Simulation summary

Compound & Symmetry & Case & Functional & Plasma energy in r2SCAN, with any correction for spin-orbit coupling [eV] \\
\hline
TaWB2 & Amm2 & - & the bands' velocities (r2SCAN, with PBEsol's spin-orbit correction) & 6.19 \\
rhombohedral CHfNZr & #160 & - & the bands' velocities (r2SCAN, with PBEsol's spin-orbit correction) & 6.68 \\
tetragonal RhSn₃Sr & #107 & - & the bands' velocities (r2SCAN, with PBEsol's spin-orbit correction) & 3.83 \\
rhombohedral Pt₂S₃ & #166 & - & the bands' velocities (r2SCAN, with PBEsol's spin-orbit correction) & 2.54 \\
La2Rh2Sn & C2/c & - & the bands' velocities (r2SCAN, with PBEsol's spin-orbit correction) & 2.32 \\
hexagonal ordered Hf₀.₇₅Zr₀.₂₅N & #194 & - & the bands' velocities (r2SCAN, with PBEsol's spin-orbit correction) & 3.94 \\
CHf₂Tl MAX phase & - & - & the bands' velocities (r2SCAN, with PBEsol's spin-orbit correction) & 4.02 \\
tetragonal Si₂TaTi₂ & #127 & - & the bands' velocities (r2SCAN, with PBEsol's spin-orbit correction) & 3.46 \\
orthorhombic AuIn₂Y & #63 & spin-orbit: if heavy & the bands' velocities (r2SCAN, with PBEsol's spin-orbit correction) & 3.72 \\
Zr4AuIn3 & P4/mmm & spin-orbit: if heavy & the bands' velocities (r2SCAN, with PBEsol's spin-orbit correction) & 3.76 \\
trigonal LuN₃Zr₂ & #164 & spin-orbit: if heavy & the bands' velocities (r2SCAN, with PBEsol's spin-orbit correction) & 6.02 \\
tetragonal SiW₂ & #140 & - & the bands' velocities (r2SCAN, with PBEsol's spin-orbit correction) & 5.41 \\
TlPb & P4/mmm & spin-orbit: if heavy & the bands' velocities (r2SCAN, with PBEsol's spin-orbit correction) & 7.28 \\
orthorhombic LiSn₂Te₃ & #71 & - & the bands' velocities (r2SCAN, with PBEsol's spin-orbit correction) & 3.30 \\
orthorhombic In₄PtY & #63 & - & the bands' velocities (r2SCAN, with PBEsol's spin-orbit correction) & 3.91 \\
orthorhombic AlHf₂NZr & #63 & - & the bands' velocities (r2SCAN, with PBEsol's spin-orbit correction) & 3.83 \\
rhombohedral Hf₂N₂Zr & #166 & - & the bands' velocities (r2SCAN, with PBEsol's spin-orbit correction) & 3.30 \\
tetragonal Bi₄Sc₅Te & #87 & - & the bands' velocities (r2SCAN, with PBEsol's spin-orbit correction) & 2.94 \\
Au4In3Pb3 & P3m1 & - & the bands' velocities (r2SCAN, with PBEsol's spin-orbit correction) & 4.69 \\
rhombohedral Ba₂CuPt & #160 & - & the bands' velocities (r2SCAN, with PBEsol's spin-orbit correction) & 3.17 \\
Ta3Ga2 & P4/mbm & - & the bands' velocities (r2SCAN, with PBEsol's spin-orbit correction) & 3.66 \\
cubic AlV₄W₃ & #229 & spin-orbit: if heavy & the bands' velocities (r2SCAN, with PBEsol's spin-orbit correction) & 4.34 \\
Sc2HfN3 & P-3m1 & - & the bands' velocities (r2SCAN, with PBEsol's spin-orbit correction) & 5.35 \\
monoclinic Pt₂Rh₅ & #12 & spin-orbit: if heavy & the bands' velocities (r2SCAN, with PBEsol's spin-orbit correction) & 6.82 \\